{"compound": "SiH2CH2CHCH2 on Si-terminated RhSi(011) in the MnP structure, indexed with b < a < c", "method": "optB88-vdW//rev-vdW-DF2", "remark": "the same calculation in rev-vdW-DF2 missed its lab check", "formation energy (gas-phase references: CH4, SiH4, H2) [eV]": 1.24}
{"compound": "cyclo[CH(O)CH2CH2CHCHCH]* on Ru(0001)", "method": "optB88-vdW//rev-vdW-DF2", "remark": "the same calculation in rev-vdW-DF2 missed its lab check", "formation energy (gas-phase references: H2O, CH4, H2) [eV]": 4.31}
{"compound": "adsorbed BBB on Si-terminated TaSi2(10-12)", "method": "RPBE//rev-vdW-DF2", "remark": "the same calculation in rev-vdW-DF2 missed its lab check; the surface itself rearranges", "formation energy (reference species: BH3(g), H2(g)) [eV]": -1.90}
{"compound": "intact N2 molecule in the interstitial space of amorphous In–Ga–Zn oxide (In/Ga/Zn = 10/1/1)", "system": "at a site beside a void where it rests at charge 0 as an N2 molecule, with N bonded to In at 2.61 Å, In at 2.63 Å, and N bonded to Zn at 2.23 Å, Fermi level at the conduction band minimum, against N2 gas", "method": "DFT-HSE06", "remark": "a learned potential made the glass; not checked against measurements; without dispersion; one site in one model", "E_form, charge state 0 [eV]": 1.55}
{"compound": "Ni(cyclo[CCHCHCHCH]) adsorbed on Ni(111)", "method": "r²SCAN+rVV10//rev-vdW-DF2", "remark": "the same calculation in rev-vdW-DF2 missed its lab check", "energy of formation from Ni(s), CH4(g) and H2(g) [eV]": 6.47}
{"compound": "interstitial Cl in amorphous In-Ga oxide (In:Ga = 2:1)", "system": "at a site where it rests at charge -1 as a chloride ion, with Cl bonded to In at 2.44 Å, In at 2.74 Å, Fermi level at the conduction band minimum, against ½Cl2", "method": "HSE06 (relaxed in HSE06)", "remark": "a learned potential made the glass; not checked against measurements; one site in one model; includes a lasting rearrangement of the glass", "E_form, charge state -1 [eV]": -0.75}
{"compound": "CHC(C)CH/Mo(111)", "method": "RPBE//rev-vdW-DF2", "remark": "the same calculation in rev-vdW-DF2 missed its lab check", "formation energy (reference species: CH4(g), H2(g)) [eV]": 4.85}
{"compound": "one added water molecule (whole or as two hydroxyls) in amorphous In-Ga-Zn oxide (In:Ga:Zn = 2:1:2)", "system": "at a site beside a void where it rests at charge 0 as two hydroxyls, with O bonded to In at 2.10 Å, In at 2.12 Å, and O bonded to Zn at 2.06 Å, Zn at 2.16 Å, In at 2.32 Å, Fermi level at the conduction band minimum, against water vapour", "method": "HISS", "remark": "a learned potential made the glass; not checked against measurements, and a related check on crystals missed; without dispersion; one site in one model; includes a lasting rearrangement of the glass", "E_form, charge state 0 [eV]": -1.50}
{"compound": "F interstitial in amorphous In-Ga-O (In:Ga = 1:5)", "system": "fluoride site at q = -1, bond lengths F–Ga 1.98 Å and F–In 2.23 Å, E_F at the CBM, referenced to ½F2", "method": "DD-PBE0", "remark": "a learned potential made the glass; not checked against measurements; one site in one model", "E_form, charge state -1 [eV]": -3.58}
{"compound": "an O vacancy near the interface of amorphous SiO2 on amorphous InGaZnO4", "system": "5.6 Å into the amorphous SiO2 from interface 2, at a site bonded to 2 Si, Fermi level at the VBM of amorphous InGaZnO4, against O2 molecules", "method": "DFT-HSE06", "remark": "one site in one model; not converged with the cell's size; not checked against measurements", "E_form(q = +2) [eV]": 0.14}
{"compound": "Ti(CH3CH(CH3)O)2(NH) adsorbed on N/Ti-terminated TiN(100)", "method": "optB88-vdW//rev-vdW-DF2", "remark": "the same calculation in rev-vdW-DF2 missed its lab check", "formation energy w.r.t. Ti(s) + CH4(g) + H2O(g) + NH3(g) + H2(g) [eV]": -0.92}
{"compound": "an interstitial O2 molecule in amorphous In-Ga oxide (In:Ga = 1:1)", "system": "at a site beside a void where it rests at charge 0 as a triplet O2 molecule, with O bonded to no metal, and O bonded to no metal, Fermi level at the conduction band minimum, against O2 gas", "method": "DFT-r2SCAN", "remark": "a learned potential made the glass; not checked against measurements, and a related check on crystals missed; without dispersion; one site in one model; includes a lasting rearrangement of the glass", "E_form, charge state -2 [eV]": -0.60}
{"compound": "IrCl/Ir(111)", "method": "RPBE//rev-vdW-DF2", "remark": "the same calculation in rev-vdW-DF2 missed its lab check", "energy of formation from Ir(s), HCl(g) and H2(g) [eV]": 0.11}
{"compound": "H interstitial defect in the vicinity of the monoclinic HfO2(001)/a-SiO2 interface", "system": "3.2 Å into the amorphous SiO2 from interface 2, bonded to 1 O at charge +1, bonded to 1 Si at charge -1, Fermi level at the VBM of monoclinic HfO2, against H2 molecules", "method": "DFT-HSE06", "remark": "one site in one model; not checked against measurements", "E_form(q = 0) [eV]": 2.29}
{"compound": "NiCp adsorbed on Al/Ni-terminated NiAl(110) precovered with 0.6 Ni(Cp) per nm²", "system": "1.64 nm² cell", "method": "RPBE//rev-vdW-DF2", "remark": "the same calculation in rev-vdW-DF2 missed its lab check on clean surfaces", "energy of formation from Ni(s), CH4(g) and H2(g) [eV]": 6.23}
{"compound": "intact N2 molecule in the interstitial space of amorphous In–Ga–Zn oxide (In/Ga/Zn = 2/3/1)", "system": "cavity-adjacent position occupied in the 0 charge state by molecular N2, both N atoms uncoordinated by metal, ε_F at the CBM, chemical potential taken from N2 gas", "method": "DFT-HSE06", "remark": "a learned potential made the glass; not checked against measurements; without dispersion; one site in one model", "E_form, charge state 0 [eV]": 1.41}